First-principles data

TiW2NbCo8 (R3m); PBE+rVV10L; net magnetization: 0.26 μ_B/atom
Ge$_2$SbTe$_5$Y (P3m1), uniaxial strain ε = +0.8% along [0001]; DFT (r2SCAN); calculated smallest direct gap: 0.533 eV
HfP$_2$Sr (R$\bar{3}$m); DFT (PBEsol); minimum optical phonon frequency ω$_{min}$ at the Γ point (imaginary modes negative): 107.5 1/cm
Co$_3$Fe (C2/m), (001) plane strained biaxially by +2.4%, remaining dimensions unchanged; SevenNet-0 (machine-learned potential); strain-induced change in total energy: 16.45 meV atom⁻¹; mean in-plane normal stress in the tension-positive convention: 9.643 GPa
HfO$_4$Sn (Cmmm), (010) plane strained biaxially by +1.6%, remaining dimensions unchanged; DFT (PBEsol); ε(0): 19.0
Pb$_4$Se$_7$Sn$_3$ (R$\bar{3}$m), R$\bar{3}$m atomic arrangement with 43% mixed pairs; MACE-MPA-0 (machine-learned potential); cell volume per atom: 29.1 Å3/atom
CoAgAlAs (Pm), -0.75% biaxial strain in the (001) plane; DFT (PBE); longest Ag bond length in the first coordination shell: 3.081 angstrom; out-of-plane strain ε$_⊥$ for the (001) orientation: 0.837 %
Pt4Zn3Ga3 (P2/m), +1.6% biaxial strain in the (001) plane; DFT (PBE); cell volume per atom: 16.9 Å3/atom